Computed values

Compound  Symmetry  System  Theory  Remark  Result
Fe4Pt5Ni7  Cmm2, No. 35  -  r²SCAN+rVV10  -  density of states within about 0.4 eV of the Fermi energy 0.586 states/eV per atom; degree of spin polarisation around EF -55.22 %; largest local spin magnetic moment μ_spin 3.349 μ_B
Hf2CN  P4/mmm  Cl substituting for N, 1 in 8  DFT-PBEsol  -  density of states within about 0.4 eV of the Fermi energy 0.234 states/eV per atom
MoNbS2Se2  P-6m2, No. 187  -  PBE+D3(BJ)  -  density of states within about 0.4 eV of the Fermi energy 0.425 states/eV per atom
CSi3  Pm, No. 6  In_Si (site 9 of 9), site fraction 1/18  DFT-PBEsol  -  density of states within about 0.4 eV of the Fermi energy 0.118 states/eV per atom
ReTe2  Pa-3, No. 205  -  optB88-vdW  doubtful  density of states within about 0.4 eV of the Fermi energy 1.028 states/eV per atom
Ti2CN  R-3m, No. 166  O_C, 25% O-doped  DFT-r2SCAN  -  density of states within about 0.4 eV of the Fermi energy 0.340 states/eV per atom
PdIrGe  Pm, No. 6  -  revTPSS  -  density of states within about 0.4 eV of the Fermi energy 0.588 states/eV per atom
W2Mo3N5  P-6m2  Hf substituting for W, 25% Hf  TPSS  -  density of states within about 0.4 eV of the Fermi energy 0.507 states/eV per atom
InVO3  R3c  -  DFT-PBEsol  -  density of states within about 0.4 eV of the Fermi energy 0.516 states/eV per atom; degree of spin polarisation around EF 95.64 %; largest local spin magnetic moment μ_spin 1.793 μ_B
Pt2Si3  P63/mmc  neutral Pt vacancy, 30-atom cell  DFT-PBE  -  density of states within about 0.4 eV of the Fermi energy 0.258 states/eV per atom
NiAl2  P-3m1, No. 164  v_Al⁰, 27 atoms per supercell  DFT-r2SCAN  -  density of states within about 0.4 eV of the Fermi energy 0.431 states/eV per atom
PtTe  R-3m  neutral Te interstitial, 28-atom cell  r²SCAN+rVV10  -  density of states within about 0.4 eV of the Fermi energy 0.413 states/eV per atom
Pt2S2SeTe  Pm, No. 6  -  optB88-vdW  doubtful: the k-mesh, or the interpolation on it, may be too coarse  density of states within about 0.4 eV of the Fermi energy 0.267 states/eV per atom
Pt3PdSi4  Pm, No. 6  Pd_Si⁰ (site 3 of 4), 32 atoms per supercell  DFT-PBEsol  -  density of states within about 0.4 eV of the Fermi energy 0.216 states/eV per atom
SnSTe  P3m1, No. 156  Sb_Te (site 2 of 2), site fraction 1/8  DFT (LDA)  -  density of states within about 0.4 eV of the Fermi energy 0.445 states/eV per atom
Li3TlTeSe2  P4/mmm, No. 123  -  revPBE  -  density of states within about 0.4 eV of the Fermi energy 0.324 states/eV per atom
hexagonal TiB2  -  v_Ti⁰, 24 atoms per supercell  DFT-PBEsol  -  density of states within about 0.4 eV of the Fermi energy 0.190 states/eV per atom
PbSiGe2  P-4m2, No. 115  Pb_i⁰, 32 atoms per supercell  DFT-PBEsol  doubtful: the cells may differ in a second way, such as a distortion that only some of them made, so their differences needn't come from the stated change  density of states within about 0.4 eV of the Fermi energy 0.396 states/eV per atom
Ag  R-3m, No. 166  -  DFT-r2SCAN  -  density of states within about 0.4 eV of the Fermi energy 0.262 states/eV per atom
WMoC  P21212  -  DFT-PBEsol  doubtful: the average over energy may be far from the value at the Fermi level itself, and can even change the other way  density of states within about 0.4 eV of the Fermi energy 0.517 states/eV per atom
epsilon-W2C  -  P_C (site 2 of 2), site fraction 1/9  DFT-PBE  -  density of states within about 0.4 eV of the Fermi energy 0.590 states/eV per atom
ordered PtS0.4Se1.6  P-3m1, No. 164  -  PBE+D3(BJ)  -  density of states within about 0.4 eV of the Fermi energy 0.237 states/eV per atom
VAl  P4/mmm, No. 123  -  DFT-r2SCAN  -  density of states within about 0.4 eV of the Fermi energy 0.673 states/eV per atom
HfW3O8  P1, No. 1  -  DFT-PBE  -  density of states within about 0.4 eV of the Fermi energy 0.418 states/eV per atom
InAl3N3As  P3m1, No. 156  biaxially strained by +3% in the ordered crystal's own (0001) plane  DFT-PBEsol  -  density of states within about 0.4 eV of the Fermi energy 0.096 states/eV per atom
TaNbCS2  -  sheet  DFT-PBEsol  -  density of states within about 0.4 eV of the Fermi energy 0.258 states/eV per atom; ΔE_mix vs. isostructural 2D Nb2CS2 and 2D Ta2CS2 -2.326 meV/atom
Fe3Ag  Pm-3m, No. 221  -  DFT-r2SCAN  -  density of states within about 0.4 eV of the Fermi energy 0.872 states/eV per atom; degree of spin polarisation around EF -68.93 %; largest local spin magnetic moment μ_spin 2.996 μ_B
Zr2Co6Cu6P7  Pm, No. 6  C_P (site 6 of 7), 14.3% C-doped  DFT-PBE  -  density of states within about 0.4 eV of the Fermi energy 0.530 states/eV per atom; degree of spin polarisation around EF -2.40 %; net spin magnetisation per cell 0.830 μ_B; largest local spin magnetic moment μ_spin 0.295 μ_B
delta-MoN  P63mc  -  BLYP  -  density of states within about 0.4 eV of the Fermi energy 0.407 states/eV per atom
TiTaSiGe  Pmm2  Al substituting for Ge, 25% Al  DFT-r2SCAN  -  density of states within about 0.4 eV of the Fermi energy 0.450 states/eV per atom
ScCuSi  P31m, No. 157  Cu_Si⁰ (next to 3 Cu and 6 Sc), 27 atoms per supercell  DFT-PBEsol  -  density of states within about 0.4 eV of the Fermi energy 0.384 states/eV per atom
TaNbAsP  Imm2, No. 44  Ge_As, site fraction 1/9  DFT-r2SCAN  -  density of states within about 0.4 eV of the Fermi energy 0.226 states/eV per atom